Cr₅GeB₂ in I4/mcm | r²SCAN | B quadrupolar coupling magnitude: 0.494 MHz | highest nuclear quadrupole resonance frequency of boron: 0.256 MHz
Ca3Pt2Zn9 in Immm | r²SCAN | DOS at EF: 0.39 per eV per atom